Simulation summary

crystal & symmetry & case & functional & remark & specific surface energy [J/m²] \\
\hline
ordered W0.5Mo0.5Si2 & Cmmm, orthorhombic & (010) slab, t_film = 3.9 Å & AM05 & doubtful: it includes the strain energy of another functional's geometry & 2.76 \\
NbCd3 & Pm-3m, cubic & (111) slab, t_film = 7.3 Å & BLYP & doubtful: it includes the strain energy of another functional's geometry & 1.00 \\
SrMg2N2 & P-3m1, trigonal & (11-20) slab, t_film = 7.3 Å & WC & doubtful: it includes the strain energy of another functional's geometry & 1.38 \\
ZrSn2 & Fddd, orthorhombic & (010) slab, t_film = 4.8 Å & DFT (PBE) & - & 1.12 \\
ordered Sc0.8Al0.2N & C2/m, monoclinic & (100) slab, t_film = 9.1 Å & DFT (PBE) & - & 3.30 \\
AlCu & P-6m2 & (11-20) surface, 4.1 Å film & vdW-DF-cx & doubtful: it includes the strain energy of another functional's geometry & 1.71 \\
ordered Ge0.5Si0.5O2 & P2_1/c, monoclinic & (001) slab, t_film = 9.4 Å & rigid-ion Morse (force field) & - & 2.06 \\
B1 zirconium nitride & - & (001) slab, t_film = 11.4 Å & DFT (PBEsol) & - & 1.61 \\
LaYO3 (lanthanum yttrium oxide) & P3m1, trigonal & (11-20) slab, t_film = 7.6 Å & DFT (PBEsol) & - & 1.15 \\
TiVGe4 & F222, orthorhombic & (110) slab, t_film = 6.5 Å & SevenNet-0 (machine-learned potential) & - & 0.87 \\
ordered W0.5Mo0.5 & Imma, orthorhombic & (010) slab, t_film = 8.9 Å & DFT (r2SCAN) & - & 3.29 \\
antifluorite potassium telluride & - & (111) slab, t_film = 4.8 Å & DFT (r2SCAN) & - & 0.16 \\
WSiC2 & R3m, rhombohedral & (11-20) slab, t_film = 4.7 Å & DFT (r2SCAN) & doubtful: it includes the strain energy of another functional's geometry & 2.04 \\
D022 VPd3 & I4/mmm & (100) surface, 7.6 Å film & DFT (PBEsol) & - & 2.24 \\
NiCu2 & Immm & (100) surface, 6.2 Å film & DFT (PBE) & doubtful: it includes the strain energy of another functional's geometry & 1.81 \\
YAlO3 & R-3c & (11-20) surface, 8.0 Å film & DFT (PBE) & - & 1.21 \\
ordered AlP0.5As0.5 & R3m, rhombohedral & (11-20) slab, t_film = 5.9 Å & DFT (r2SCAN) & - & 1.00 \\
AlSb (aluminum antimonide) & F-43m, cubic & (110) slab, t_film = 17.4 Å & DFT (PBEsol) & - & 0.63 \\
CoNiGeSi & Pmn2_1, orthorhombic & (010) slab, t_film = 10.6 Å & PW91 & doubtful: it includes the strain energy of another functional's geometry & 1.99 \\
KInS2 & R-3m, rhombohedral & (11-20) slab, t_film = 7.9 Å & PET-OMat-S (machine-learned potential) & - & 0.11 \\
SrCu2As2 & I4/mmm, tetragonal & (100) slab, t_film = 4.1 Å & SevenNet-0 (machine-learned potential) & - & 0.63 \\
anti-CdI2-type tantalum hemicarbide & - & (11-20) slab, t_film = 6.2 Å & MACE-MPA-0 (machine-learned potential) & - & 3.02 \\
LaNi2P2 & I4/mmm, tetragonal & (100) slab, t_film = 7.9 Å & DFT (PBEsol) & - & 1.46 \\
NaAlSi & P4/nmm, tetragonal & (100) slab, t_film = 10.2 Å & RPBE+D3 & doubtful: it includes the strain energy of another functional's geometry & 0.81 \\